Calculated properties

LiTiTe2 [P-3m1] / DFT (r2SCAN) / reflectance (450 nm): 31 % / reflectance (550 nm): 34 % / reflectance (633 nm): 32 % / reflectance (650 nm): 32 %
Sc5As4Se [I4/m] / DFT (r2SCAN) / calculated band gap: 0.00 eV
K2PaU2Se6 [C2/m] / r2SCAN+rVV10 / field gradient Vzz (K): -1.13 ×10²¹ V/m² / field gradient's asymmetry (K): 0.06 / quadrupole coupling size (K): 1.64 MHz / highest NQR line (K): 0.822 MHz
Tl2PuO2F4 [C2/m] / r2SCAN+U / mean Bader basin volume (Tl): 27.8 Å³ / mean Bader basin volume (Pu): 14.3 Å³ / mean Bader basin volume (O): 15.5 Å³ / mean Bader basin volume (F): 14.8 Å³
MgFeSnF6 [C2] / hybrid DFT (HSE06) / calculated band gap: 3.74 eV
C15H14INO [P21] / r2SCAN+rVV10 / hole mass (along b): 19 m_e / hole mass (along [101]): 26 m_e / hole mass (at 24° from [10−1]): 46 m_e
Na2SO4·8H2O [P-1] / r2SCAN+rVV10 / field gradient Vzz (S): 0.78 ×10²¹ V/m² / field gradient's asymmetry (S): 0.89 / quadrupole coupling size (S): 1.31 MHz / highest NQR line (S): 0.738 MHz
AcH2F6 [C2/m] / DFT (r2SCAN) / net spin moment (with spin-orbit coupling): 1.00 μB per formula unit
Cs2CuCl7 [I4/mmm] / r2SCAN+rVV10 shifted to the HSE06 gap / refractive index at 589 nm (across c): 2.82 / refractive index at 589 nm (along c): 2.43
TaNb6Mo [Cmmm] / DFT (r2SCAN) / elastic constant (C44): 65.1 GPa / elastic constant (C55): 26.0 GPa / elastic constant (C66): 17.6 GPa
BaH2S8 [P-1] / r2SCAN+rVV10 / mean Bader charge (Ba): 1.53 e / mean Bader charge (H): -0.01 e / mean Bader charge (S): -0.19 e
Y3CoNi2 [P4/mmm] / DFT (r2SCAN) / bulk modulus: 84 GPa
C12H32Cl2CuN4O8 [P-1] / r2SCAN+rVV10 / net magnetic moment: 0.02 μB/atom
In2SnMoO8 [Cmmm], 119Sn Mössbauer resonance / DFT (r2SCAN) / isomer shift against CaSnO3 or SnO2 (Sn): 0.22 mm/s / quadrupole splitting (Sn): 1.73 mm/s / field gradient Vzz (Sn): -20.3 ×10²¹ V/m² / field gradient's asymmetry (Sn): 0.40
Th6Cd23 [Fm-3m] / DFT (r2SCAN) / field gradient Vzz (Th): 24.4 ×10²¹ V/m² / field gradient's asymmetry (Th): 0.00 / quadrupole coupling size (Th): 1834 MHz / highest NQR line (Th): 550 MHz
Ba6IrAg [P-31c] / DFT (r2SCAN) / net magnetic moment: 0.07 μB/atom